DFT results

[hybrid DFT (HSE06)] Tl2ReCl2Br4 (C2/m), (001) surface, 11.8 Å film (remark: not the ground state): largest spin moment on one atom = 2.096 μB
[HISS] Ba2IrCuO6 (I4/m) (remark: not the ground state): largest spin moment on one atom = 1.531 μB
[HLE17] Na4H12N8C8O11F (Cm): largest spin moment on one atom = 0.565 μB
[mBEEF] (100) YbCr2Si2 surface (I4/mmm), 3.7 Å thick layer (remark: doubtful: the result may owe much to the strain of another method's geometry; 4f moments left out): largest spin moment on one atom = 0.771 μB